Computed values

compound, symmetry, system, method, remark, result
tetragonal Co2SnU2(100) slab, P4/mbm, 7.2-Å-thick slab, PET-OMat-S (machine-learned potential), -, γ_surf 1.4 J/m2
monoclinic Mg2S5Se2Te3Zn8, Pm, -, DFT (PBEsol), -, direction-averaged hole mass mh (harmonic mean) 0.299 m_e; enthalpy of mixing ΔH_mix from the R3m end members MgZn4SeTe4 and MgZn4SeS4 5.503 meV per atom
tetragonal Pd3Sn(100) slab, I4/mmm, 4.1-Å-thick slab, DFT (PBEsol), -, γ_surf 1.6 J/m2
tetragonal Al4Ni2TiZn, I4/mmm, "Ta_Ti center, 1 in every 4 substituted", SevenNet-l3i5 (machine-learned potential), -, energy of substitution 0.6 eV
monoclinic CaO3SrY, C2/m, -, HISS, -, calculated band gap 0.0 eV
Ta2NbO6, P42/mnm, "Fe substituting for Nb, 1 in 4", r2SCAN meta-GGA, -, unit-cell edge length a 4.912 Å; lattice parameter c 8.801 Å; ⟨d⟩ from the doped site to its 6 NNs 2.149 Å; relative change in volume per atom -0.138 %
monoclinic CdMgTe3Zn, Cm, -, r2SCAN+SOC, -, electron effective mass 0.13 m_e
monoclinic HfPt3S8, C2/m, -, MACE-MPA-0+D3(BJ) (machine-learned potential), -, cell volume per atom 19 A^3/atom
tetragonal Ba2NbO6Ti, P4/mmm, "neutral Nb_i center, supercell size: 30 atoms", r2SCAN meta-GGA, -, N(E) within ~0.4 eV of EF 0.274 states/eV per atom
triclinic Cl2N3S2V, P-1, -, rev-vdW-DF2, -, direction-averaged hole mass mh (harmonic mean) 4.004 m_e
Ag5Cu4, P-3m1, "neutral Ag vacancy (site 3 of 3), 36-atom cell, Cu-rich", HSE06 hybrid DFT, doubtful: it includes the strain energy of another functional's geometry, E_form 0.7 eV
trigonal Bi2FeZr6, P31m, "Sb_Bi center, 1 in every 6 substituted", OFR2, doubtful: it includes the strain energy of another functional's geometry, energy of substitution -0.9 eV
monoclinic Cu2Ni3Pt2Rh, C2/m, -, HSE06 hybrid DFT, -, N(E) within ~0.4 eV of EF 0.703 states/eV per atom
YCu2Si2, -, "(100) film, about 8 Å thick, with Au for the outermost Cu", DFT (PBEsol), -, electron work function 4.4 eV
monoclinic Fe3Pt4Ti2, C2/m, -, PBEsol+SOC, -, N(E) within ~0.2 eV of EF 0.829 states/eV per atom; largest atomic spin magnetic moment 2.556 μB; maximum on-site orbital magnetic moment (absolute value) 0.072 μB
AgCo2NiF8, Cmmm, -, DFT (PBEsol), not the ground state, Hill shear modulus 26.30 GPa; VRH Young's modulus 72.90 GPa; largest atomic spin magnetic moment 2.780 μB; ν_VRH 0.386; longitudinal wave speed cL in a polycrystal 5.330 km s⁻¹; polycrystalline shear wave velocity 2.298 km s⁻¹